Simulation summary

CaWSe4 in I41/a by mBJ => electron effective mass 0.91 m_e
Mg₂PbZnS₄ in P3m1 by DFT-HSE06 => electron effective mass 0.73 m_e
C18H16Cl2N4O2Te2 in P-1 by HSE06+D3 => electron effective mass 1.93 m_e
SrPbHf2O6 in Imm2 by DFT-PBEsol => electron effective mass 0.47 m_e
MoSbF₆ in P-3 by DFT-PBEsol (remark: not the ground state; doubtful: the cells may be in different spin or electronic states, so their differences needn't come from the stated change) => electron effective mass 5.99 m_e
Cd₂GeSiN₄ in I-42m, +1.5% biaxial strain in the (001) plane by DFT-r2SCAN => electron effective mass 0.16 m_e
TiCl₂ (titanium(II) chloride) in Fmm2, +1% biaxial strain in the (010) plane by rVV10 (remark: doubtful) => electron effective mass 1.29 m_e
Ag₂Al₂STe₃ in P1, P1 order with 42% unlike pairs by TASK => electron effective mass 0.23 m_e
CCl3F in Pnma, at 6 GPa by DFT (LDA) (remark: doubtful) => electron effective mass 3.43 m_e
Pb2Cd2SSe3 in Cm by DFT (LDA) (remark: doubtful) => electron effective mass 0.19 m_e
C₂H₇ClN₄O₄Se in P-1 by optPBE-vdW (remark: doubtful) => electron effective mass 4.03 m_e
Mg3SnSe2Te2 in R3m, +2.4% biaxial strain in the (11-20) plane, other dimensions held by DFT-PBEsol => electron effective mass 0.24 m_e
CsNaPdSe₂ in Imm2 by DFT-r2SCAN => electron effective mass 0.66 m_e
CoCu₃C₆N₆ in P-31m by revTPSS => electron effective mass 2.04 m_e
CaIrO3-type Al2O3 in Cmcm, at 4.5 GPa by GLLB-SC => electron effective mass 0.42 m_e
C₁₂H₁₆NiO₂S₈ in P-1, at 2 GPa by vdW-DF3-opt2 (remark: doubtful) => electron effective mass 2.00 m_e